DFT results

With HSE06 hybrid DFT, we obtain for iridium substituting for aluminum (Ir<sub>Al</sub>) in AlN (charge +1, spin 1/2, about C1 symmetry, nucleus: N with 3 Al at 1.89 to 1.92 Å and 1 Ir at 1.98 Å, 1.98 Å from the atom with the most spin) an isotropic hyperfine parameter A<sub>iso</sub> of ¹⁴N of 1.47 MHz, an axial part b of the ¹⁴N hyperfine interaction (A∥ = a<sub>iso</sub> + 2b) of 4.59 MHz, a ¹⁴N NQCC of 3.57 MHz, a quadrupolar asymmetry parameter η<sub>Q</sub> of 0.17, a net unpaired spin inside the atomic Voronoi polyhedron of 0.077 electrons and a PAW-sphere s spin population of the atom of 0.001 electrons.
With r2SCAN on HSE06 geometries, we obtain for the germanium-vacancy pair (Ge<sub>Ga</sub>–V<sub>N</sub>) in GaN (charge +1, spin 1/2, about C3v symmetry, nucleus: N with 4 Ga at 1.94 to 1.96 Å, 4.56 Å from the atom with the most spin, mean of 6 alike) (remark: in a test radical the isotropic part was over 25% off the all-electron value) an isotropic hyperfine parameter A<sub>iso</sub> of ¹⁴N of 1.26 MHz and an axial part b of the ¹⁴N hyperfine interaction (A∥ = a<sub>iso</sub> + 2b) of 0.23 MHz.
Calculations on the vacancy-hydrogen pair (V<sub>B</sub>–H<sub>i</sub>) in cubic BN [F-43m, #216] (charge 0, spin 1, about C3v symmetry, nucleus: N with 4 B at 1.56 to 1.58 Å, 2.46 Å from the atom with the most spin, mean of 6 alike) with r2SCAN on HSE06 geometries (remark: in a test radical the isotropic part was over 25% off the all-electron value) yield an isotropic hyperfine parameter A<sub>iso</sub> of ¹⁴N of 3.45 MHz and an axial part b of the ¹⁴N hyperfine interaction (A∥ = a<sub>iso</sub> + 2b) of 1.34 MHz.
With DD-PBE0 on HSE06 geometries, we obtain for palladium substituting for silicon (Pd<sub>Si</sub>) in beta-Si<sub>3</sub>N<sub>4</sub> (charge -3, spin 1/2, about C1 symmetry, nucleus: N with 2 Si at 1.65 Å and 1 Pd at 2.13 Å, 2.13 Å from the atom with the most spin) an isotropic hyperfine parameter A<sub>iso</sub> of ¹⁴N of 49.8 MHz, an axial part b of the ¹⁴N hyperfine interaction (A∥ = a<sub>iso</sub> + 2b) of 7.04 MHz, a ¹⁴N NQCC of -2.01 MHz and a net unpaired spin inside the atomic Voronoi polyhedron of 0.145 electrons.